Simulation summary

DFT (PBEsol) predicts that PtNi15 (space group P-6m2) has a lowest optical phonon at the zone centre (negative if imaginary) of 85.99 cm⁻¹.

HSE06 hybrid DFT predicts that Y2TaNbSi2 (space group P-4m2) has a lowest optical phonon at the zone centre (negative if imaginary) of 126.9 cm⁻¹.

SevenNet-l3i5 (machine-learned potential) gives Al6 Rh5 Ru1 (space group Cmmm) a lowest optical phonon at the zone centre (negative if imaginary) of 90.82 cm⁻¹.

DFT (PBEsol) predicts that Hf1 Si2 Zr1 (space group P4/mmm) (+3% axial strain in the [100] direction) has a lowest optical phonon at the zone centre (negative if imaginary) of 89.57 cm⁻¹.

DFT (PBEsol) predicts that RbK2Cu3P2 (space group R-3m) has a lowest optical phonon at the zone centre (negative if imaginary) of 68.99 cm⁻¹.

DFT (PBEsol) gives Ag1 Cl3 K1 (space group C2/c) a lowest optical phonon at the zone centre (negative if imaginary) of 42.66 cm⁻¹, a refractive index at 589 nm of 1.416, an extinction coefficient at 589 nm of 0.680, a refractive index at 193 nm of 2.027 and an extinction coefficient at 193 nm of 0.454.

MACE-MPA-0 (machine-learned potential) predicts that K2FeSe2O6 (space group R-3m) has a lowest optical phonon at the zone centre (negative if imaginary) of -38.76 cm⁻¹.

HSE06 hybrid DFT predicts that Ag1 Ni1 Si2 Zr1 (space group I-4m2) has a lowest optical phonon at the zone centre (negative if imaginary) of 98.33 cm⁻¹.

PET-MAD-S 1.6 (machine-learned potential) gives In2Ga3N5 (space group R3m) a lowest optical phonon at the zone centre (negative if imaginary) of 60.59 cm⁻¹.

HSE06 hybrid DFT predicts that MoCoGaC (space group P-6m2) has a lowest optical phonon at the zone centre (negative if imaginary) of 86.23 cm⁻¹.

PET-OMat-S (machine-learned potential) predicts that Co4 Ni1 (space group Immm) has a lowest optical phonon at the zone centre (negative if imaginary) of 114.9 cm⁻¹.

DFT (PBEsol) predicts that Au3 N1 O3 Se1 (space group R3c) has a lowest optical phonon at the zone centre (negative if imaginary) of 35.28 cm⁻¹.

DFT (PBEsol) gives Co1 Cu3 Mg4 (space group P4/mmm) a lowest optical phonon at the zone centre (negative if imaginary) of 50.99 cm⁻¹.

Stillinger-Weber (force field) gives Hg1 Se1 Te1 Zn1 (space group P-4m2) a lowest optical phonon at the zone centre (negative if imaginary) of 38.72 cm⁻¹.

MACE-MPA-0+D3(BJ) (machine-learned potential) predicts that Ca2 O8 Sn1 Ti2 (space group C2/m) has a lowest optical phonon at the zone centre (negative if imaginary) of 42.82 cm⁻¹.

DFT (PBEsol) gives SrSn2NiF8 (space group P2/m) a lowest optical phonon at the zone centre (negative if imaginary) of -144.4 cm⁻¹.

DFT (PBEsol) gives AgVF6 (space group R-3) a lowest optical phonon at the zone centre (negative if imaginary) of 79.22 cm⁻¹.

rVV10 predicts that C4H16Cl4FeN2 (space group P21/c) (P = 0.5 GPa) has a lowest optical phonon at the zone centre (negative if imaginary) of 33.74 cm⁻¹.

PET-MAD-S 1.6 (machine-learned potential) predicts that Ga6AlP6Sb (space group R3m) has a lowest optical phonon at the zone centre (negative if imaginary) of 38.20 cm⁻¹.

SevenNet-0 (machine-learned potential) predicts that Hg4 Pb1 Se2 Te3 (space group C2/m) has a lowest optical phonon at the zone centre (negative if imaginary) of -61.93 cm⁻¹.

SevenNet-l3i5 (machine-learned potential) predicts that Mg2 Nb2 O8 Sr1 (space group R3m) has a lowest optical phonon at the zone centre (negative if imaginary) of -103.8 cm⁻¹.

PET-OMat-S (machine-learned potential) predicts that LaCo2GeSb (space group P4/nmm) has a lowest optical phonon at the zone centre (negative if imaginary) of 43.75 cm⁻¹.

PET-MAD-S 1.6 (machine-learned potential) gives Cu3 Pd2 (space group I4/mmm) a lowest optical phonon at the zone centre (negative if imaginary) of 116.7 cm⁻¹.

PET-OMat-S (machine-learned potential) predicts that ZrFe2Sb (space group P63/mmc) (remark: not the ground state) has a lowest optical phonon at the zone centre (negative if imaginary) of 88.31 cm⁻¹.